{"formula": "Ge vacancy near the interface between SiO₂ and relaxed Si₀.₂₅Ge₀.₇₅(001)", "case": "3.3 Å deep in Si₀.₂₅Ge₀.₇₅ from interface 2, site coordinated by 3 Ge and 1 Si", "xc": "TASK", "remark": "one site in one model; a nearby site is lower; a lower state of another sort isn't counted; the same calculation in HSE06 missed its lab check", "Hubbard U of the defect level, U_eff, with q = 0 as the middle charge state [eV]": 0.38, "Hubbard U of the defect level, U_eff, with q = -1 as the middle charge state [eV]": 0.63, "Hubbard U of the defect level, U_eff, with q = -2 as the middle charge state [eV]": 0.49}